First-principles data

We ran r2SCAN-D4/SMD//B3LYP-D4 on the acid-hydrolytic rupture of the Si–N linkage of SiF3-N(SiH3)2 (a molecular model of silicon nitride) by H3O⁺ in aqueous media (1 further explicit water, etchant at 1 mol/L, associative path) (remark: this method missed its lab check; with so few waters the barrier may be far off; ωB97M-V's Si-N barriers are far below those from measured etch rates) and found that its largest free energy barrier at 25 °C measured from the reactants or any preceding minimum is 93.0 kJ mol⁻¹ and its log10 of the Eyring rate constant per bond (s⁻¹) at 25 °C and 1 M etchant is -3.5.

When the aqueous-phase hydrolysis of the Si-O linkage by H3O⁺ in the Si(OH)3-OSi(OH)2F cluster representing SiO2 (3 further explicit waters, etchant at 1 mol/L, associative path) is calculated with ωB97M-V/SMD//B3LYP-D4 (remark: this method missed its lab check; a structure keeps a stray imaginary mode; probably too high, as the hydronium must stay beside the bond), the largest free energy barrier at 25 °C measured from the reactants or any preceding minimum is 88.9 kJ mol⁻¹, the log10 of the Eyring rate constant per bond (s⁻¹) at 25 °C and 1 M etchant is -2.8 and the Eyring log(k_2/M⁻¹ s⁻¹) per bond at 25 °C and infinite dilution is -2.8.

When Si-N bond scission by aqueous H3PO4 in Si(NHSiH3)2(NH2)-NH2 (a model cluster for Si3N4) (3 further explicit waters, etchant at 1 mol/L, an alternative to the lowest path found, associative path) is calculated with ωB97M-V/C-PCM//B3LYP-D4 (remark: this method missed its lab check; ωB97M-V's Si-N barriers are far below those from measured etch rates), the largest free energy barrier at 25 °C measured from the reactants or any preceding minimum is 25.4 kJ mol⁻¹.

We ran LC-ωPBE-D3(BJ)/SMD//B3LYP-D4 on the aqueous oxidation of the Si-Si bond of SiF3-SiF3 (a cluster model of silicon) by peracetic acid (3 further explicit waters, etchant at 1 mol/L, an alternative to the lowest path found, multistep oxidation) (remark: this method missed its lab check) and found that its largest free energy barrier at 25 °C measured from the reactants or any preceding minimum is 44.1 kJ mol⁻¹.

When the aqueous PAA + HF oxidation of the Si–Ge bond of Si(OH)3–GeH3, a SiGe cluster model (3 further explicit waters, etchant at 1 mol/L, its parts already together, multistep oxidation) is calculated with ωB97M-V/C-PCM//B3LYP-D4 (remark: this method missed its lab check; ωB97M-V's barriers for Ge and SiGe are far above those from measured etch rates), the largest free energy barrier at 25 °C measured from the reactants or any preceding minimum is 89.2 kJ mol⁻¹ and the log10 k (Eyring, per bond, k in s⁻¹, 25 °C, 1 M preassociated etchant) is -2.8.

We ran LC-ωPBE-D3(BJ)/SMD//B3LYP-D4 on the aqueous cleavage of the Si-N bond of Si(NH2)(OH)2-N(SiH3)2 (a cluster model of silicon nitride) by H2PO4⁻ (3 further explicit waters, etchant at 1 mol/L, associative path) (remark: this method missed its lab check; probably overstates the barrier, as another protonated group would leave first; ωB97M-V's Si-N barriers are far below those from measured etch rates) and found that its largest free energy barrier at 25 °C measured from the reactants or any preceding minimum is 41.7 kJ mol⁻¹ and its log10 of the Eyring rate constant per bond (s⁻¹) at 25 °C and 1 M etchant is 5.5.

When the acid-hydrolytic rupture of the Si–N linkage of Si(NH2)3-NH2 (a molecular model of silicon nitride) by H3O⁺ in aqueous media (no further explicit waters, etchant at 1 mol/L, an alternative to the lowest path found, associative path) is calculated with LC-ωPBE-D3(BJ)/SMD//B3LYP-D4 (remark: this method missed its lab check; with so few waters the barrier may be far off; ωB97M-V's Si-N barriers are far below those from measured etch rates), the largest free energy barrier at 25 °C measured from the reactants or any preceding minimum is 60.3 kJ mol⁻¹.

When the aqueous cleavage of the Si-O bond of SiF-O at a corner of the cage Si4O6, whose other corners bear H (a cluster model of SiO2) by F⁻ (3 further explicit waters, etchant at 1 mol/L, associative path) is calculated with r2SCAN-D4/SMD//B3LYP-D4 (remark: this method missed its lab check), the largest free energy barrier at 25 °C measured from the reactants or any preceding minimum is 32.8 kJ mol⁻¹ and the log10 of the Eyring rate constant per bond (s⁻¹) at 25 °C and 1 M etchant is 7.1.

We ran r2SCAN-D4/SMD//B3LYP-D4 on HCl-induced In–O bond scission in In(OH)2(H2O)-OSi(OH)3 (a cluster representing indium silicate) in water (3 further explicit waters, etchant at 1 mol/L, its parts already together, an alternative to the lowest path found, a path on which the metal first binds the new group) (remark: this method missed its lab check; the metal has fewer neighbors than in many solids, so may react far more easily than its film; the metal may hold too few waters; ωB97M-V's barriers on metals are below measured ones; forms with a further bridge, which can be much lower, were left out) and found that its largest free energy barrier at 25 °C measured from the reactants or any preceding minimum is 22.5 kJ mol⁻¹.

When the aqueous oxidation of the Si-H bond in Si(OH)3-H by H2O2 with HF (3 further explicit waters, etchant at 1 mol/L, its parts already together, an alternative to the lowest path found, multistep oxidation) is calculated with DLPNO-CCSD(T)/CBS//B3LYP-D4 plus ωB97M-V/SMD solvation (remark: this method missed its lab check; a structure keeps a stray imaginary mode), the largest free energy barrier at 25 °C measured from the reactants or any preceding minimum is 115.3 kJ mol⁻¹.

We ran ωB97M-V/C-PCM//B3LYP-D4 on the cleavage of the Cd–Se bond by HCl in water for the Cd(OH)(H2O)2-SeH cluster model of CdSe (3 further explicit waters, etchant at 1 mol/L, its parts already together, a path on which the metal first binds the new group) (remark: this method missed its lab check; the metal has fewer neighbors than in many solids, so may react far more easily than its film; the metal may hold too few waters; ωB97M-V's barriers on metals are below measured ones) and found that its largest free energy barrier at 25 °C measured from the reactants or any preceding minimum is 48.4 kJ mol⁻¹ and its log10 k (Eyring, per bond, k in s⁻¹, 25 °C, 1 M preassociated etchant) is 4.3.

We ran ωB97M-V/C-PCM//B3LYP-D4 on aqueous-phase scission of the hafnium–oxygen bond in Hf(OH)3-OHf(OH)3 (a molecular model for HfO2) by the H2PO4⁻ ion (3 further explicit waters, etchant at 1 mol/L, a path on which the metal first binds the new group) (remark: this method missed its lab check; the metal has fewer neighbors than in many solids, so may react far more easily than its film; the metal may hold too few waters; ωB97M-V's barriers on metals are below measured ones; forms with a further bridge, which can be much lower, were left out) and found that its largest free energy barrier at 25 °C measured from the reactants or any preceding minimum is 59.1 kJ mol⁻¹ and its log10 of the Eyring rate constant per bond (s⁻¹) at 25 °C and 1 M etchant is 2.4.

When the aqueous oxidation of the Si-H bond of SiH(SiH3)(OH)-H (a cluster model of silicon) by H2O2 (3 further explicit waters, etchant at 1 mol/L, an alternative to the lowest path found, multistep oxidation) is calculated with PBE0-D3(BJ)/SMD//B3LYP-D4 (remark: this method missed its lab check), the largest free energy barrier at 25 °C measured from the reactants or any preceding minimum is 107.9 kJ mol⁻¹.

We ran ωB97M-V/SMD//B3LYP-D4 on OH⁻ attack on SiH(SiH3)F-H (a cluster representing silicon) with Si–H cleavage in water (3 further explicit waters, etchant at 1 mol/L, an alternative to the lowest path found, associative path) (remark: this method missed its lab check; rough, as a constrained structure stands in for a saddle) and found that its largest free energy barrier at 25 °C measured from the reactants or any preceding minimum is 54.6 kJ mol⁻¹.

We ran r2SCAN-D4/SMD//B3LYP-D4 on the aqueous cleavage of the Ge-H bond of GeH2(SiH3)-H (a cluster model of SiGe) by OH⁻ with N(CH3)4⁺ (3 further explicit waters, etchant at 1 mol/L, its parts already together, an alternative to the lowest path found, associative path) (remark: this method missed its lab check; ωB97M-V's barriers for Ge and SiGe are far above those from measured etch rates) and found that its largest free energy barrier at 25 °C measured from the reactants or any preceding minimum is 110.2 kJ mol⁻¹.

We ran LC-ωPBE-D3(BJ)/SMD//B3LYP-D4 on the aqueous cleavage of the B-O bond of [BF3-OSiH3]⁻ (a cluster model of borosilicate glass) by water (helped by H3PO4) (3 further explicit waters, etchant at 1 mol/L, direct path with no adduct) (remark: this method missed its lab check) and found that its largest free energy barrier at 25 °C measured from the reactants or any preceding minimum is 138.1 kJ mol⁻¹ and its log10 of the Eyring rate constant per bond (s⁻¹) at 25 °C and 1 M etchant is -11.4.

We ran ωB97M-V/SMD//B3LYP-D4 on attack by H2O2, with retention of its O–O bond, that ruptures the Zr–O bond of a Zr(OH)F2-OZr(OH)3 cluster representing ZrO2 in aqueous medium (3 further explicit waters, etchant at 1 mol/L, an alternative to the lowest path found, a path on which the metal first binds the new group) (remark: this method missed its lab check; the metal has fewer neighbors than in many solids, so may react far more easily than its film; the metal may hold too few waters; ωB97M-V's barriers on metals are below measured ones; forms with a further bridge, which can be much lower, were left out) and found that its largest free energy barrier at 25 °C measured from the reactants or any preceding minimum is 77.6 kJ mol⁻¹.

When the aqueous cleavage of the Si-Si bond of SiH2(NH2)-SiH3 (a cluster model of silicon-rich nitride) by water (3 further explicit waters, in pure water, associative path) is calculated with PBE0-D3(BJ)/SMD//B3LYP-D4 (remark: this method missed its lab check), the largest free energy barrier at 25 °C measured from the reactants or any preceding minimum is 71.3 kJ mol⁻¹ and the log10 k (Eyring, per bond, k in s⁻¹, 25 °C, pure water) is 0.3.

We ran ωB97M-V/SMD//B3LYP-D4 on the oxidation of the Si–H bond in the silicon cluster model Si(SiH3)3–H by aqueous H2O2 (no further explicit waters, etchant at 1 mol/L, one-step oxidation) (remark: this method missed its lab check; a closed shell was kept, though an open one is lower; B3LYP-D4 and ωB97M-V disagree, so the saddle may be misplaced; probably too high, as this functional overestimates saddles with a long O-O bond) and found that its largest free energy barrier at 25 °C measured from the reactants or any preceding minimum is 185.0 kJ mol⁻¹, its log10 of the Eyring rate constant per bond (s⁻¹) at 25 °C and 1 M etchant is -19.6 and its Eyring log(k_2/M⁻¹ s⁻¹) per bond at 25 °C and infinite dilution is -19.6.

We ran r2SCAN-D4/SMD//B3LYP-D4 on H3PO4 attack on a GeF3-OSiH3 cluster representing oxidized SiGe with Ge–O bond rupture in aqueous medium (3 further explicit waters, etchant at 1 mol/L, an alternative to the lowest path found, associative path) (remark: this method missed its lab check; rough, as a constrained structure stands in for a saddle) and found that its largest free energy barrier at 25 °C measured from the reactants or any preceding minimum is 52.9 kJ mol⁻¹.

We ran LC-ωPBE-D3(BJ)/SMD//B3LYP-D4 on aqueous Si-O scission with the H3PO4/H3O⁺ pair as the etchant (SiF3-OSi(OH)3 cluster for SiO2) (3 further explicit waters, etchant at 1 mol/L, its parts already together, an alternative to the lowest path found, associative path) (remark: this method missed its lab check) and found that its largest free energy barrier at 25 °C measured from the reactants or any preceding minimum is 60.0 kJ mol⁻¹.

When OH⁻-mediated Si–O bond scission in aqueous SiF3-OSn(OH)3 (a molecular model of tin silicate) (3 further explicit waters, etchant at 1 mol/L, an alternative to the lowest path found, associative path) is calculated with PBE0-D3(BJ)/SMD//B3LYP-D4 (remark: this method missed its lab check; the metal has fewer neighbors than in many solids, so may react far more easily than its film; the metal may hold too few waters; forms with a further bridge, which can be much lower, were left out), the largest free energy barrier at 25 °C measured from the reactants or any preceding minimum is 30.0 kJ mol⁻¹.

When the aqueous cleavage of the Si-O bond of Si(OH)3-OGe(OH)3 (a cluster model of SiGe's oxide) by F⁻ with NH4⁺ (3 further explicit waters, etchant at 1 mol/L, its parts already together, associative path) is calculated with ωB97M-V/C-PCM//B3LYP-D4 (remark: this method missed its lab check), the largest free energy barrier at 25 °C measured from the reactants or any preceding minimum is 48.4 kJ mol⁻¹ and the log10 k (Eyring, per bond, k in s⁻¹, 25 °C, 1 M preassociated etchant) is 4.3.

When the aqueous cleavage of the Si-O bond of SiH(GeH3)2-OH (a cluster model of SiGe) by H3PO4 (3 further explicit waters, etchant at 1 mol/L, an alternative to the lowest path found, associative path) is calculated with ωB97M-V/SMD//B3LYP-D4 (remark: this method missed its lab check; rough, as a constrained structure stands in for a saddle), the largest free energy barrier at 25 °C measured from the reactants or any preceding minimum is 63.0 kJ mol⁻¹.